First-principles data

* monoclinic Y₄Co₄Ga [No. 12], neutral v(Y) center (14-fold site), 27-atom simulation cell: r2SCAN DOS within ~0.4 eV of EF 0.722 states/eV per atom, electron spin polarization in an energy window around EF -10.62 %, total magnetic moment per cell 9.581 μB, maximum local spin moment 1.324 μB
* orthorhombic TiIr₂Al₈ [No. 71]: HSE12 DOS within ~0.4 eV of EF 0.198 states/eV per atom
* tetragonal Ca₃Cu₂O₄Br₂ [No. 139], neutral Caᵢ center, 33-atom simulation cell: r2SCAN DOS within ~0.4 eV of EF 0.118 states/eV per atom
* trigonal ZrPtSe₂Te₂ [No. 156], neutral Zr(Pt) center (next to 3 Se and 3 Te), 36-atom simulation cell: rev-vdW-DF2 DOS within ~0.4 eV of EF 0.364 states/eV per atom
* monoclinic TiAu₉ [No. 12]: PBEsol DOS within ~0.4 eV of EF 0.458 states/eV per atom
* La8P3Se5 [R-3m], neutral Se vacancy (site 2 of 3), 32-atom cell: r2SCAN+SOC DOS within ~0.4 eV of EF 0.477 states/eV per atom
* tetragonal MoCo₃ [No. 139], neutral Co(Mo) center, 32-atom simulation cell: SOGGA DOS within ~0.4 eV of EF 1.218 states/eV per atom, electron spin polarization in an energy window around EF -23.36 %, total magnetic moment per cell 18.41 μB, maximum local spin moment 1.531 μB
* hexagonal LaIr₂Al₃ [No. 191], neutral Alᵢ center, 36-atom simulation cell: HSE06 DOS within ~0.4 eV of EF 0.362 states/eV per atom
* tetragonal Ba₄Sr₅Ir [No. 139], neutral Srᵢ center, 30-atom simulation cell: PBEsol DOS within ~0.4 eV of EF 1.182 states/eV per atom
* orthorhombic TaSi₂C₃ [No. 36]: r2SCAN+rVV10 DOS within ~0.4 eV of EF 0.235 states/eV per atom
* monoclinic La₃Pd₃Ag₃Al₅Ga [No. 3], distant pair: r2SCAN+D3(BJ) DOS within ~0.4 eV of EF 0.604 states/eV per atom
* triclinic TiVO₃ [No. 1], Zr(Ti) center (site 3 of 4), substitution level 1/8: WC (remark: not the ground state) DOS within ~0.4 eV of EF 0.545 states/eV per atom, electron spin polarization in an energy window around EF 21.47 %, total magnetic moment per cell 14.07 μB, maximum local spin moment 1.930 μB
* trigonal Hf₃Zr₂Se₆Te₄ [No. 156], vanadium at the zirconium position (site 1 of 2), substitution level 1/6: r2SCAN DOS within ~0.4 eV of EF 0.207 states/eV per atom, electron spin polarization in an energy window around EF 27.63 %, total magnetic moment per cell 1.709 μB, maximum local spin moment 1.916 μB
* tetragonal Rh₂ZnIn₅ [No. 84], neutral In(Zn) center, 32-atom simulation cell: PBEsol DOS within ~0.4 eV of EF 0.328 states/eV per atom
* rhombohedral LaCuO₃ [No. 167]: PBEsol+U DOS within ~0.4 eV of EF 0.257 states/eV per atom
* trigonal Sc₃ZrSn₂N₂ [No. 156], Nb(Zr) center, substitution level 1/4: BEEF-vdW DOS within ~0.4 eV of EF 0.396 states/eV per atom
* tetragonal MgLa₂Ni₃Sb₄ [No. 115], neutral Mg(Sb) center (site 3 of 3), 30-atom simulation cell: r2SCAN DOS within ~0.4 eV of EF 0.391 states/eV per atom
* L12 VIr₃, Ti(Ir) center, substitution level 1/24: PBEsol DOS within ~0.4 eV of EF 0.692 states/eV per atom
* trigonal Mg₃Y₃PtCuAl [No. 143], neutral Yᵢ center, 27-atom simulation cell: r2SCAN+rVV10 DOS within ~0.4 eV of EF 0.563 states/eV per atom
* orthorhombic Sc₅Si₂Sb [No. 69], Lu(Sc) center (4-fold site), substitution level 1/20: HSE06 DOS within ~0.4 eV of EF 0.828 states/eV per atom
* hexagonal Zr₅NiSb₃ [No. 193], Zn(Ni) center, substitution level 1/4: HSE06 DOS within ~0.4 eV of EF 0.469 states/eV per atom
* Ta2Ir5RuSi4 [I4/mmm]: rev-vdW-DF2 (remark: doubtful: the average over energy may be far from the value at the Fermi level itself, and can even change the other way) DOS within ~0.4 eV of EF 0.495 states/eV per atom
* tetragonal Hf₂PdAg₃ [No. 99], neutral v(Ag) center (next to 4 Ag, 5 Hf and 1 Pd), 24-atom simulation cell: r2SCAN DOS within ~0.4 eV of EF 0.423 states/eV per atom
* orthorhombic In₄NP₂As [No. 25]: LDA DOS within ~0.4 eV of EF 0.046 states/eV per atom